Calculated properties

Compound	System	Theory	Remark	In 3d XPS binding energy shift vs. the mean over In atoms in the defect-free film [eV]
non-crystalline In-Zn oxide of metal composition In:Zn = 5:1	In atom (neighbours O at 2.10, 2.18, 2.23, 2.27 and 2.37 Å; H at 1.74 Å; nearest metal Zn at 3.14 Å; 1.74 Å from the defect) at interstitial H (charge -1; as H on metal; nearest metals In at 1.7 Å, In at 1.8 Å, In at 2.7 Å, Zn at 3.4 Å and Zn at 3.6 Å)	LAK ΔSCF on r²SCAN geometries	not checked against measurements; a learned potential made the glass; usually not the lowest form at this charge; without the cell's charged background, about 0.2 eV higher per unit of positive charge	0.06
non-crystalline In-Ga oxide of metal composition In:Ga = 1:5	In atom (neighbours O at 2.04, 2.09, 2.13, 2.13 and 2.39 Å; nearest metal Ga at 3.12 Å; 2.67 Å from the defect) at an O vacancy (charge +2; the missing O was bonded to 1 In and 2 Ga; nearest metals Ga at 2.5 Å, In at 2.7 Å, In at 3.4 Å, Ga at 3.6 Å and Ga at 3.7 Å)	LAK ΔSCF on r²SCAN geometries	not checked against measurements; a learned potential made the glass; includes a lasting rearrangement of the glass; without the cell's charged background, about 0.2 eV higher per unit of positive charge	0.42